Computed values

dried a-SiO$_{2}$ with strained, exposed Si atoms and 1.4 free OH groups per nm², surface Si atom (bonded to 4 O, and to P of the adsorbate; 1.5 Å below the adsorbate-free surface's top heavy atom) beside intact adsorbed PH3, θ = 0.69 nm⁻² by HSE06 ΔSCF on r²SCAN+rVV10 geometries (remark: its lab check passed, but had no case like this; one small patch, and a learned potential made the glass; the surface is metastable, as it has a lower form) → silicon 2p3/2 ionisation energy referred to the adsorbate-free surface's vacuum level after calibration against a single measured line 109.36 eV, silicon 2p3/2 core-electron binding energy shift (ΔCEBE) from the same level in the substrate 0.51 eV
silicon (111) surface with one CH$_{3}$ bonded to every outermost atom, surface Si atom (bonded to 4 Si; 2.7 Å below the surface's top heavy atom; one of 9 alike) by r²SCAN ΔSCF on r²SCAN+rVV10 geometries → binding energy E$_{b}$ of the silicon 2p3/2 level with respect to the vacuum level on a scale anchored to one measured peak 102.95 eV, silicon 2p3/2 core-electron binding energy shift (ΔCEBE) from the same level in the substrate -0.10 eV, Si 2p3/2 BE shift from the substrate line (initial-state part only) -0.20 eV, core-hole screening contribution to the Si 2p3/2 BE shift relative to the substrate signal 0.10 eV